## In2Cu3ScO6 (C2/m), +1.6% biaxial strain in the (001) plane
WC results
remark: doubtful
directionally averaged hole effective mass (harmonic mean): 2.848 m_0

## hexagonal LiO (P63/mmc), +1% uniaxial strain along [11-20]
DFT (PBE) results
remark: doubtful
directionally averaged hole effective mass (harmonic mean): 2.710 m_0

## TaNbO5 (P2/m), +0.5% biaxial strain in the (100) plane
DFT (PBEsol) results
directionally averaged hole effective mass (harmonic mean): 1.757 m_0
strain energy: 0.497 meV per atom
avg. in-plane stress (+ = tension): 1.626 GPa

## magnesium metasilicate (R3m)
rev-vdW-DF2 results
remark: doubtful
directionally averaged hole effective mass (harmonic mean): 1.357 m_0

## WMo4S10 (Cm)
GFN1-xTB (tight binding) results
directionally averaged hole effective mass (harmonic mean): 0.886 m_0
G_VRH: 28.69 GPa
isotropic Young's modulus in the Voigt–Reuss–Hill (VRH) scheme: 73.21 GPa
Voigt-Reuss-Hill Poisson ratio ν_VRH: 0.276

## GaRbO2 (Fd-3m)
DFT (LDA) results
remark: doubtful
directionally averaged hole effective mass (harmonic mean): 2.691 m_0

## Sn6SiO8 (P63mc)
mBJ results
remark: doubtful
directionally averaged hole effective mass (harmonic mean): 1.554 m_0

## MoWSe4 (P-6m2), +1.6% biaxial strain in the (0001) plane
GFN1-xTB (tight binding) results
directionally averaged hole effective mass (harmonic mean): 0.612 m_0
strain energy: 5.404 meV per atom
avg. in-plane stress (+ = tension): 2.699 GPa